At the hybrid DFT (HSE06) level, a N substitutional on O neighboring a N substitutional on O in InGaZnO4 (P2/m) (Ga and Zn ordered in rows, charge +3, spin 1/2, on the O site with 2 Ga and 2 Zn at a mean 1.99 Å and the O site with 1 Ga and 3 In at a mean 2.15 Å, about Cs symmetry, nucleus: In with 6 O at 2.10 to 2.40 Å and 1 N at 2.35 Å, 2.35 Å from the atom with the most spin) (remark: the isotropic part lacks core polarization) shows an isotropic hyperfine coupling constant a_iso for ¹¹⁵In of 114 MHz and a ¹¹⁵In dipolar hyperfine coupling T (A∥ = A_iso + 2T) of 18.9 MHz.